DFT results

## ordered Mg₀.₂Zn₀.₈S (I4̄m2)
SCAN results
effective mass of electrons: 0.21 m0

## BaMgBiBr (R-3m)
DFT-PBEsol results
effective mass of electrons: 0.19 m0

## MgTl₂SiSe₄ (I4̄2m)
DFT-PBEsol results
effective mass of electrons: 0.28 m0

## YAgTe2 (P-3m1)
EV93 results
effective mass of electrons: 0.53 m0

## MgPb3S2Se2 (R-3m)
DFT-HSE06 results
effective mass of electrons: 0.26 m0

## Li₃Sr₃P₂Sb (P6̄2m)
vdW-DF2 results
effective mass of electrons: 0.30 m0

## YAgS2 (P2/m)
DFT-r2SCAN results
remark: doubtful
effective mass of electrons: 0.81 m0

## NaIn₃P₂Te₂ (P4̄m2)
DFT-PBEsol results
remark: doubtful: the gap is so narrow that the bands may be inverted
effective mass of electrons: 0.08 m0

## NaInS2 (C2)
DFT (LDA) results
effective mass of electrons: 0.18 m0

## KRbLaYTe₄ (P2/m)
vdW-DF-cx results
remark: doubtful
effective mass of electrons: 0.49 m0

## CsKNaP (P-3m1)
DFT (LDA) results
remark: doubtful: it relaxed to a cell whose proportions differ from the given one's by over 8%
effective mass of electrons: 0.16 m0

## Mg₆GeO₈ (Fm3̄m)
DFT-r2SCAN results
effective mass of electrons: 0.38 m0